First-principles data

Calculations on La3CoGa3Sn2(10-10) (P-62m) (6.4 Å film) with DFT (r2SCAN) yield a calculated bandgap of 0.00 eV.
With DFT-PBEsol, we obtain for RhAuCu2(110) (P4/mmm) (7.8 Å film) a calculated bandgap of 0.00 eV.